compound	space group	case	method	calculated electronic band gap [eV]	lab value
Cu4Rh2NiAl7	C2/m	on the lattice of Ru4Rh2NiAl7	HSE06	0.00	-
PPbF7	P-1	-	HSE06	7.21	-
In3Ti5	Cmmm	-	r²SCAN-L	0.00	-
In3Cu3Ag	I4mm	-	optB88-vdW	0.00	-
Be2Cd3Se4Te	R3m	+3% uniaxial strain along [0001]	MN12-SX	0.62	-
Np	P4/nmm	-	SOGGA11	0.00	band gap 0 eV (β, metallic, no gap)
MgCd3Se4	R3m	-	HSE06	1.85	-
lithium arsenate (Li3AsO4)	P-43n	-3% biaxial strain in the (001) plane	PBEsol	3.89	-
GaCuSi2O6	R3	at 20 GPa	B3PW91	3.44	-
Y5CsS8	C2/m	-2.4% biaxial strain in the (001) plane	TASK	3.22	-
Au4V	C2/m	-	PBEsol+SOC	0.00	-
GeBiSe3	R-3	-	B1WC	1.05	-